With DFT (PBEsol), we obtain for a sheet of AlIn4GaS6 (on the lattice of AlIn4GaSe6) (remark: doubtful) an ionization energy of 5.88 eV.

Calculations on Hf2GeSiO8 in I-4 (+1% (100) biaxial strain) with DFT (PBE) yield a direction-averaged hole mass mh (harmonic mean) of 1.450 m0, an energy relative to the unstrained structure of 2.274 meV/atom and an average of the two in-plane principal stresses (tension taken as positive) of 3.642 GPa.

Calculations on Li7Mg in P-6m2 (+2.4% (0001) biaxial strain) with r2SCAN meta-GGA (remark: doubtful: the k-mesh, or the interpolation on it, may be too coarse) yield a mean atomic volume of 21.4 Å³ per atom.

With PET-MAD-S 1.6 (machine-learned potential), we obtain for elemental silver (Ag) a longitudinal acoustic velocity (polycrystalline average) of 3.477 km s⁻¹, a shear sound speed (polycrystalline) of 1.712 km s⁻¹ and a Debye temperature ΘD from the average sound velocity of 220.6 K. When Ag (Fm-3m) is measured, the longitudinal speed of sound is 3650 m/s (298 K), the transverse speed of sound is 1.61 km/s (isotropic) and the Debye temperature is 225 K (fcc, bulk value).

With DFT (PBE), we obtain for NiAuIn2 in P2/m (+0.75% (100) biaxial strain) a DOS near EF (about ±0.4 eV) of 0.382 states/eV per atom and an average of the two in-plane principal stresses (tension taken as positive) of 0.832 GPa.

With DFT (PBEsol), we obtain for AgCuGa2Se4 in I-4 a mean atomic volume of 22.9 Å³ per atom.

Calculations on MgMnSeTe in Pmm2 with WC yield a net magnetization of 0.00 μ_B/atom.

Calculations on W3CrO12 in P4/mmm with SevenNet-l3i5 (machine-learned potential) yield a minimum optical phonon frequency ω_min at the Γ point (imaginary modes negative) of -457.3 cm⁻¹.